First-principles data

Q: What does DFT-r2SCAN give for interfacial H at coincident Ir(111)/TiN(001) (solute coverage 1 atom per 1.02 nm², 16:11 coincidence cell, 4.3° rotation, TiN strained 3.6% and 0.3%) (remark: not checked against measurements; an idealized interface, with no sites tried inside the TiN)?
A: The free-surface segregation energy from an interstitial site in bulk Ir (negative if bound) (solute on the TiN fracture surface) is -0.79 eV.

Task: estimate the DFT-r2SCAN result for interfacial B at coincident Ir(111)/Ti(0001) (one impurity atom per 1.02 nm², near-coincidence match of 16:13 surface cells, in-plane rotation 13.9°, misfit accommodated by straining the titanium 2.7% and 2.7%) (remark: not checked against measurements; an idealized interface, with no sites tried inside the Ti; the interface's composition is only metastable; the conductor would break within itself first).
Answer: free-surface segregation energy from an interstitial site in bulk Ir (negative if bound) (solute on the Ti fracture surface) -1.28 eV

Q: What does DFT-r2SCAN give for C at the Σ5 (210)[001] symmetric tilt grain boundary in fcc Ir (one solute atom per 0.83 nm²) (remark: not checked against measurements; the fracture surfaces are metastable)?
A: The free-surface segregation energy from an interstitial site in bulk Ir (negative if bound) (solute at its most stable site on either fracture surface) is -2.98 eV.

Q: What does DFT-r2SCAN give for C-segregated Ir(111)/wz-AlN(000-1) coincidence interface, N-terminated (solute coverage 1 atom per 0.77 nm², 4:3 coincidence cell, 30° rotation, AlN strained 1% and 1%) (remark: not checked against measurements; an idealized interface, with no sites tried inside the AlN)?
A: The free-surface segregation energy from an interstitial site in bulk Ir (negative if bound) (solute on the Ir fracture surface) is -3.56 eV.

Task: estimate the DFT-r2SCAN result for B at the coincidence interface of Ir(111) with bcc Ta(110) (one solute atom per 0.77 nm², matched at 6:5 surface cells, rotated by 19.5°, Ta strained by 0.8% and -1.3%) (remark: not checked against measurements; an idealized interface, with no sites tried inside the Ta; the conductor would break within itself first).
Answer: free-surface segregation energy from an interstitial site in bulk Ir (negative if bound) (solute on the Ir fracture surface) -1.35 eV

Q: What does DFT-r2SCAN give for C at the coherent Ir(111)/Ru(0001) interface (one impurity atom per 0.77 nm², near-coincidence match of 1:1 surface cells, in-plane rotation 0°, misfit accommodated by straining the ruthenium 0.5% and 0.5%) (remark: not checked against measurements; an idealized interface, with no sites tried inside the Ru; the conductor would break within itself first)?
A: The free-surface segregation energy from an interstitial site in bulk Ir (negative if bound) (solute on the Ru fracture surface) is -2.74 eV.

Task: estimate the r2SCAN+rVV10 result for N solute at the Ir(111)∥BLG coincidence-lattice interface (solute density one per 0.83 nm², 13:16 coincidence cell, 13.9° rotation, graphene strained by -0.5% and -0.5%) (remark: not checked against measurements; an idealized interface, with no sites tried inside the graphene).
Answer: free-surface segregation energy from an interstitial site in bulk Ir (negative if bound) (solute on the graphene fracture surface) 1.59 eV